Simulation summary

Crystal  System  Theory  Remark  Result
fluorinated β-Ga2O3(010) with 2.9 terminal and 8.7 bridging F per nm²  etch step *GaF3 + HCl(g) → *GaF3-Cl + H (on 1 O), where Cl is shared with Ga (HCl splitting its H-Cl bond), simulation cell of 1.37 nm²  r2SCAN+rVV10  not checked against measurements; other bonds change too; the product isn't quite the equation's; the surface is metastable, as it has a lower form  energy barrier for the reverse reaction 1.72 eV
V_O near the interface of SiO2 on Si0.5Ge0.5(001), Si0.5Ge0.5 lattice-matched in plane to Si  2.0 Å into the amorphous SiO2 from interface 1, total charge +1, reaction: among the atoms of Si-H-Si, a step that breaks Si-H and forms Si-Si and O-H  DFT-r2SCAN  one path at one site in one model; a more direct path may be much lower; the products have a lower arrangement; not checked against measurements  barrier height for the reverse reaction 1.62 eV